Calculated properties

## a-Hf0.52Y0.33Sc0.15O1.76
r2SCAN+rVV10 results
remark: a learned potential made the glass
density ρ: 7.364 g/cm3
Young's modulus: 135 GPa
avg. CN of cations: 6.35
average bond length d_avg: 2.173 Å
formation energy per atom: -3.80 eV/atom

## amorphous indium gallium zinc oxide (Ga/(In+Ga+Zn) = 0.33, Zn/(In+Ga+Zn) = 0.27)
r2SCAN+rVV10 results
remark: a learned potential made the glass
density ρ: 6.002 g/cm3
Young's modulus: 105 GPa
avg. CN of cations: 4.89
average bond length d_avg: 2.035 Å
formation energy per atom: -1.80 eV/atom

## a-Si0.3Sn0.27Ga0.23In0.2O1.78
r2SCAN+rVV10 results
remark: a learned potential made the glass
density ρ: 5.099 g/cm3
Young's modulus: 91.0 GPa
avg. CN of cations: 4.97
average bond length d_avg: 1.945 Å
formation energy per atom: -2.16 eV/atom

## a-Te0.64Ge0.24As0.12
r2SCAN+rVV10 results
remark: a learned potential made the glass
density ρ: 5.364 g/cm3
Young's modulus: 20.3 GPa
mean coordination number: 2.67
average bond length d_avg: 2.657 Å
formation energy per atom: 0.0716 eV/atom

## a-Si0.62B0.21Zr0.17O1.9
r2SCAN+rVV10 results
remark: a learned potential made the glass
density ρ: 2.636 g/cm3
Young's modulus: 59.9 GPa
avg. CN of cations: 4.09
average bond length d_avg: 1.687 Å
formation energy per atom: -2.99 eV/atom

## amorphous lanthanum scandium aluminum oxynitride (La0.47Sc0.3Al0.23O0.6N0.6)
r2SCAN+rVV10 results
remark: a learned potential made the glass
density ρ: 5.152 g/cm3
Young's modulus: 94.6 GPa
avg. CN of cations: 5.34
average bond length d_avg: 2.295 Å
formation energy per atom: -2.52 eV/atom

## a-Ti0.77Ta0.23Ox
r2SCAN+rVV10 results
remark: a learned potential made the glass
density ρ: 5.113 g/cm3
Young's modulus: 120 GPa
avg. CN of cations: 5.70
average bond length d_avg: 1.949 Å
formation energy per atom: -3.22 eV/atom

## Co0.77Ta0.17Si0.06 amorphous alloy
DFT-r2SCAN results
remark: a learned potential made the glass
density ρ: 10.73 g/cm3
mean coordination number: 12.4
average bond length d_avg: 2.578 Å
formation energy per atom: 0.00182 eV/atom

## amorphous Sn51Ga32Ge17 oxide
r2SCAN+rVV10 results
remark: a learned potential made the glass
density ρ: 6.006 g/cm3
Young's modulus: 129 GPa
avg. CN of cations: 5.34
average bond length d_avg: 1.986 Å
formation energy per atom: -1.80 eV/atom

## a-Ti0.4Al0.36La0.24O1.7
r2SCAN+rVV10 results
remark: a learned potential made the glass
density ρ: 4.416 g/cm3
Young's modulus: 112 GPa
avg. CN of cations: 5.67
average bond length d_avg: 2.089 Å
formation energy per atom: -3.43 eV/atom

## a-Ta0.95Si0.05Ox
r2SCAN+rVV10 results
remark: a learned potential made the glass
density ρ: 7.211 g/cm3
Young's modulus: 89.2 GPa
avg. CN of cations: 5.47
average bond length d_avg: 1.936 Å
formation energy per atom: -3.01 eV/atom

## amorphous silicon aluminum oxynitride (Si0.7Al0.3O1.084N0.51)
r2SCAN+rVV10 results
remark: a learned potential made the glass
density ρ: 2.780 g/cm3
Young's modulus: 143 GPa
avg. CN of cations: 4.09
average bond length d_avg: 1.718 Å
formation energy per atom: -2.33 eV/atom

## amorphous silicon calcium oxynitride (Si0.91Ca0.09O1.184N0.484)
r2SCAN+rVV10 results
remark: a learned potential made the glass
density ρ: 2.580 g/cm3
Young's modulus: 113 GPa
avg. CN of cations: 4.18
average bond length d_avg: 1.772 Å
formation energy per atom: -2.37 eV/atom

## a-S0.58As0.23Sb0.19
r2SCAN+rVV10 results
remark: a learned potential made the glass
density ρ: 3.614 g/cm3
Young's modulus: 16.5 GPa
mean coordination number: 2.46
average bond length d_avg: 2.393 Å
formation energy per atom: -0.129 eV/atom

## amorphous In73Si18Ga9 oxide
r2SCAN+rVV10 results
remark: a learned potential made the glass
density ρ: 5.880 g/cm3
Young's modulus: 99.4 GPa
avg. CN of cations: 5.16
average bond length d_avg: 2.057 Å
formation energy per atom: -2.04 eV/atom

## amorphous Al80Si12Zr8 oxynitride with 39% N
r2SCAN+rVV10 results
remark: a learned potential made the glass
density ρ: 3.325 g/cm3
Young's modulus: 182 GPa
avg. CN of cations: 4.37
average bond length d_avg: 1.863 Å
formation energy per atom: -2.42 eV/atom

## a-In0.58Ga0.28W0.14O1.71
r2SCAN+rVV10 results
remark: a learned potential made the glass
density ρ: 6.523 g/cm3
Young's modulus: 98.6 GPa
avg. CN of cations: 5.29
average bond length d_avg: 2.048 Å
formation energy per atom: -1.93 eV/atom

## a-InGaAlOx (In:Ga:Al = 80:11:9)
r2SCAN+rVV10 results
remark: a learned potential made the glass
density ρ: 6.388 g/cm3
Young's modulus: 111 GPa
avg. CN of cations: 5.37
average bond length d_avg: 2.103 Å
formation energy per atom: -1.93 eV/atom

## a-Se0.563Ge0.31Te0.077Si0.05
a learned potential results
density ρ: 4.170 g/cm3
atomic number density ρ_0: 32.11 atoms/nm³
mean coordination number: 2.727

## a-In-Ga-O (cation ratio In:Ga = 76:24)
r2SCAN+rVV10 results
remark: a learned potential made the glass
density ρ: 6.542 g/cm3
Young's modulus: 108 GPa
avg. CN of cations: 5.42
average bond length d_avg: 2.111 Å
formation energy per atom: -1.82 eV/atom

## a-Si0.71Sr0.2B0.09O1.75
r2SCAN+rVV10 results
remark: a learned potential made the glass
density ρ: 2.697 g/cm3
Young's modulus: 55.1 GPa
avg. CN of cations: 4.42
average bond length d_avg: 1.898 Å
formation energy per atom: -3.02 eV/atom

## a-La0.45Al0.39Hf0.16O1.58
r2SCAN+rVV10 results
remark: a learned potential made the glass
density ρ: 5.801 g/cm3
Young's modulus: 103 GPa
avg. CN of cations: 5.75
average bond length d_avg: 2.224 Å
formation energy per atom: -3.57 eV/atom

## amorphous Co65B30Nb5
DFT-r2SCAN results
remark: a learned potential made the glass
density ρ: 8.125 g/cm3
mean coordination number: 11.9
average bond length d_avg: 2.375 Å
formation energy per atom: -0.0525 eV/atom

## a-Ta0.23Nb0.05Te0.72O2.14
r2SCAN+rVV10 results
remark: a learned potential made the glass
density ρ: 5.990 g/cm3
Young's modulus: 57.6 GPa
avg. CN of cations: 4.52
average bond length d_avg: 1.965 Å
formation energy per atom: -1.69 eV/atom

## Fe0.66Zr0.19Si0.15 amorphous alloy
DFT-r2SCAN results
remark: a learned potential made the glass
density ρ: 6.961 g/cm3
mean coordination number: 12.3
average bond length d_avg: 2.701 Å
formation energy per atom: -0.116 eV/atom

## a-Si0.57Sc0.29Mg0.14O1.71
a learned potential results
density ρ: 2.759 g/cm3
atomic number density ρ_0: 75.32 atoms/nm³
cation coordination number (average): 4.611

## a-Si0.35P0.3Zr0.19B0.16O2.07
r2SCAN+rVV10 results
remark: a learned potential made the glass
density ρ: 2.795 g/cm3
Young's modulus: 66.8 GPa
avg. CN of cations: 4.23
average bond length d_avg: 1.694 Å
formation energy per atom: -2.82 eV/atom

## amorphous Si54Mg29La11K6 oxide
r2SCAN+rVV10 results
remark: a learned potential made the glass
density ρ: 3.108 g/cm3
Young's modulus: 75.3 GPa
avg. CN of cations: 4.74
average bond length d_avg: 1.998 Å
formation energy per atom: -3.07 eV/atom

## glassy Co₆Fe₇₈Nb₁₀Si₆
DFT-r2SCAN results
remark: a learned potential made the glass
density ρ: 7.699 g/cm3
mean coordination number: 12.7
average bond length d_avg: 2.628 Å
formation energy per atom: 0.0585 eV/atom

## a-Zn0.7Si0.23Hf0.07O1.3
r2SCAN+rVV10 results
remark: a learned potential made the glass
density ρ: 4.923 g/cm3
Young's modulus: 86.2 GPa
avg. CN of cations: 4.23
average bond length d_avg: 1.914 Å
formation energy per atom: -2.16 eV/atom

## a-Al0.39La0.37Mg0.24O1.38
r2SCAN+rVV10 results
remark: a learned potential made the glass
density ρ: 4.577 g/cm3
Young's modulus: 98.9 GPa
avg. CN of cations: 5.29
average bond length d_avg: 2.176 Å
formation energy per atom: -3.35 eV/atom

## amorphous yttrium strontium oxynitride (Y0.83Sr0.17O0.593N0.548)
r2SCAN+rVV10 results
remark: a learned potential made the glass
density ρ: 4.839 g/cm3
Young's modulus: 84.2 GPa
avg. CN of cations: 5.16
average bond length d_avg: 2.349 Å
formation energy per atom: -2.53 eV/atom